hybrid DFT (HSE06) gives a missing As atom (v_As) in Ca3AsCl3 [Pm-3m] (remark: further charges may be stable) a transition level ε(+2/+1) measured from the VBM of 0.47 eV and a transition level ε(+2/+1) measured down from the CBM of 2.26 eV.

PBE0 predicts that the Sc–Na complex (Sc_Mg–Na_Mg) in MgO [Fm-3m] (remark: at or just beyond a band edge in HSE06) has a transition level ε(0/-1) measured from the VBM of 7.04 eV and a transition level ε(0/-1) measured down from the CBM of 0.23 eV.